Relaxed structures from a DFT study of these cases:
- a bilayer of ZrSSe (S-Zr-Se from the bottom) on ZrSSe (Se-Zr-S from the bottom) in AcB CaB stacking; sites lettered from the bottom, anions in capitals
- a bilayer of ZrSSe (S-Zr-Se from the bottom) on ZrSSe (Se-Zr-S from the bottom) midway between AcB CaB and AcB AbC stacking; sites lettered from the bottom, anions in capitals
- a bilayer of ZrSSe (S-Zr-Se from the bottom) on ZrSSe (Se-Zr-S from the bottom) in AcB BcA stacking; sites lettered from the bottom, anions in capitals
- a bilayer of ZrSSe (S-Zr-Se from the bottom) on ZrSSe (Se-Zr-S from the bottom) sliding from AcB CaB to AcB AbC stacking; sites lettered from the bottom, anions in capitals
- a bilayer of ZrSSe (S-Zr-Se from the bottom) on ZrSSe (Se-Zr-S from the bottom) with its upper layer shifted 1/6 of the cell's long diagonal from AcB BcA stacking; sites lettered from the bottom, anions in capitals
- a bilayer of ZrSSe (S-Zr-Se from the bottom) on ZrSSe (Se-Zr-S from the bottom) with its upper layer shifted 5/12 of the cell's long diagonal from AcB BcA stacking; sites lettered from the bottom, anions in capitals

They can include metastable forms, forms that only their symmetry keeps from distorting, and reference structures, such as a clean host or a free molecule. Many lattices were held, and may come from another functional.

A free-standing sheet (2 S, 2 Se and 2 Zr atoms), relaxed in r2SCAN+rVV10:
6
Lattice="3.2329 -1.8665 0 3.2329 1.8665 0 0 0 24" pbc="T T F"
Se 4.311 0 7.21
Zr 2.155 0 8.83
S 0 0 10.217
S 0 0 13.783
Zr 2.155 0 15.17
Se 4.311 0 16.79

A free-standing sheet (2 S, 2 Se and 2 Zr atoms), relaxed in r2SCAN+rVV10 with the layers' lateral shift held:
6
Lattice="3.2329 -1.8665 0 3.2329 1.8665 0 0 0 24" pbc="T T F"
Se 4.311 0 7.322
Zr 2.158 0 8.942
S 6.462 0 10.329
S 1.081 0 13.671
Zr 3.231 0 15.058
Se 5.387 0 16.678

A free-standing sheet (2 S, 2 Se and 2 Zr atoms), relaxed in r2SCAN+rVV10:
6
Lattice="3.2329 -1.8665 0 3.2329 1.8665 0 0 0 24" pbc="T T F"
Se 4.311 0 7.457
Zr 2.155 0 9.077
S 0 0 10.465
S 2.155 0 13.535
Zr 4.311 0 14.923
Se 0 0 16.543

A free-standing sheet (2 S, 2 Se and 2 Zr atoms), relaxed in r2SCAN+rVV10 with the layers' lateral shift held:
6
Lattice="3.2329 -1.8665 0 3.2329 1.8665 0 0 0 24" pbc="T T F"
Se 4.31 0 7.436
Zr 2.154 0 9.056
S 0.002 0 10.443
S 2.693 0 13.556
Zr 4.849 0 14.944
Se 0.54 0 16.564

A free-standing sheet (2 S, 2 Se and 2 Zr atoms), relaxed in r2SCAN+rVV10 with the layers' lateral shift held:
6
Lattice="3.2329 -1.8665 0 3.2329 1.8665 0 0 0 24" pbc="T T F"
Se 4.311 0 7.419
Zr 2.154 0 9.039
S 0 0 10.426
S 3.233 0 13.574
Zr 5.387 0 14.961
Se 1.078 0 16.581

A free-standing sheet (2 S, 2 Se and 2 Zr atoms), relaxed in rev-vdW-DF2:
6
Lattice="3.2154 -1.8564 0 3.2154 1.8564 0 0 0 24" pbc="T T F"
Se 4.287 0 7.232
Zr 2.144 0 8.877
S 0 0 10.276
S 0 0 13.724
Zr 2.144 0 15.123
Se 4.287 0 16.768

A free-standing sheet (2 S, 2 Se and 2 Zr atoms), relaxed in rev-vdW-DF2 with the layers' lateral shift held:
6
Lattice="3.2154 -1.8564 0 3.2154 1.8564 0 0 0 24" pbc="T T F"
Se 4.288 0 7.332
Zr 2.147 0 8.977
S 6.427 0 10.376
S 1.075 0 13.624
Zr 3.213 0 15.023
Se 5.358 0 16.668

A free-standing sheet (2 S, 2 Se and 2 Zr atoms), relaxed in rev-vdW-DF2:
6
Lattice="3.2154 -1.8564 0 3.2154 1.8564 0 0 0 24" pbc="T T F"
Se 4.287 0 7.461
Zr 2.144 0 9.106
S 0 0 10.505
S 2.144 0 13.494
Zr 4.287 0 14.895
Se 0 0 16.54

A free-standing sheet (2 S, 2 Se and 2 Zr atoms), relaxed in rev-vdW-DF2 with the layers' lateral shift held:
6
Lattice="3.2154 -1.8564 0 3.2154 1.8564 0 0 0 24" pbc="T T F"
Se 4.288 0 7.437
Zr 2.141 0 9.082
S 0.002 0 10.481
S 2.679 0 13.518
Zr 4.822 0 14.918
Se 0.537 0 16.564

A free-standing sheet (2 S, 2 Se and 2 Zr atoms), relaxed in rev-vdW-DF2 with the layers' lateral shift held:
6
Lattice="3.2154 -1.8564 0 3.2154 1.8564 0 0 0 24" pbc="T T F"
Se 4.288 0 7.419
Zr 2.142 0 9.064
S 0.001 0 10.464
S 3.216 0 13.536
Zr 5.357 0 14.936
Se 1.073 0 16.581

A free-standing sheet (2 S, 2 Se and 2 Zr atoms), relaxed in optB86b-vdW:
6
Lattice="3.2112 -1.854 0 3.2112 1.854 0 0 0 24" pbc="T T F"
Se 4.282 0 7.225
Zr 2.141 0 8.872
S 0 0 10.274
S 0 0 13.726
Zr 2.141 0 15.128
Se 4.282 0 16.775

A free-standing sheet (2 S, 2 Se and 2 Zr atoms), relaxed in optB86b-vdW with the layers' lateral shift held:
6
Lattice="3.2112 -1.854 0 3.2112 1.854 0 0 0 24" pbc="T T F"
Se 4.282 0 7.324
Zr 2.144 0 8.971
S 6.418 0 10.373
S 1.074 0 13.627
Zr 3.209 0 15.029
Se 5.351 0 16.676

A free-standing sheet (2 S, 2 Se and 2 Zr atoms), relaxed in optB86b-vdW:
6
Lattice="3.2112 -1.854 0 3.2112 1.854 0 0 0 24" pbc="T T F"
Se 4.282 0 7.453
Zr 2.141 0 9.1
S 0 0 10.502
S 2.141 0 13.498
Zr 4.282 0 14.901
Se 0 0 16.548

A free-standing sheet (2 S, 2 Se and 2 Zr atoms), relaxed in optB86b-vdW with the layers' lateral shift held:
6
Lattice="3.2112 -1.854 0 3.2112 1.854 0 0 0 24" pbc="T T F"
Se 4.282 0 7.429
Zr 2.139 0 9.076
S 0.002 0 10.478
S 2.675 0 13.521
Zr 4.816 0 14.924
Se 0.537 0 16.571

A free-standing sheet (2 S, 2 Se and 2 Zr atoms), relaxed in optB86b-vdW with the layers' lateral shift held:
6
Lattice="3.2112 -1.854 0 3.2112 1.854 0 0 0 24" pbc="T T F"
Se 4.283 0 7.412
Zr 2.139 0 9.058
S 0.001 0 10.461
S 3.212 0 13.539
Zr 5.35 0 14.942
Se 1.072 0 16.588

A free-standing sheet (2 S, 2 Se and 2 Zr atoms), relaxed in LDA:
6
Lattice="3.1673 -1.8286 0 3.1673 1.8286 0 0 0 24" pbc="T T F"
Se 4.223 0 7.331
Zr 2.112 0 8.96
S 0 0 10.349
S 0 0 13.651
Zr 2.112 0 15.04
Se 4.223 0 16.669

A free-standing sheet (2 S, 2 Se and 2 Zr atoms), relaxed in LDA with the layers' lateral shift held:
6
Lattice="3.1673 -1.8286 0 3.1673 1.8286 0 0 0 24" pbc="T T F"
Se 4.222 0 7.425
Zr 2.115 0 9.053
S 6.332 0 10.443
S 1.057 0 13.557
Zr 3.166 0 14.947
Se 5.279 0 16.576

A free-standing sheet (2 S, 2 Se and 2 Zr atoms), relaxed in LDA:
6
Lattice="3.1673 -1.8286 0 3.1673 1.8286 0 0 0 24" pbc="T T F"
Se 4.223 0 7.549
Zr 2.112 0 9.178
S 0 0 10.568
S 2.112 0 13.431
Zr 4.223 0 14.823
Se 0 0 16.452

A free-standing sheet (2 S, 2 Se and 2 Zr atoms), relaxed in LDA with the layers' lateral shift held:
6
Lattice="3.1673 -1.8286 0 3.1673 1.8286 0 0 0 24" pbc="T T F"
Se 4.224 0 7.528
Zr 2.108 0 9.157
S 0.002 0 10.547
S 2.639 0 13.452
Zr 4.749 0 14.843
Se 0.53 0 16.472

A free-standing sheet (2 S, 2 Se and 2 Zr atoms), relaxed in LDA with the layers' lateral shift held:
6
Lattice="3.1673 -1.8286 0 3.1673 1.8286 0 0 0 24" pbc="T T F"
Se 4.225 0 7.51
Zr 2.108 0 9.139
S 0.001 0 10.53
S 3.168 0 13.47
Zr 5.275 0 14.861
Se 1.058 0 16.49

A free-standing sheet (2 S, 2 Se and 2 Zr atoms), relaxed in r2SCAN+rVV10 with the layers' lateral shift held:
6
Lattice="3.2329 -1.8665 0 3.2329 1.8665 0 0 0 24" pbc="T T F"
Se 4.311 -0.002 7.376
Zr 2.154 -0.001 8.997
S 3.233 -1.863 10.384
S 3.233 0.463 13.616
Zr 5.387 0.468 15.003
Se 1.078 0.469 16.624
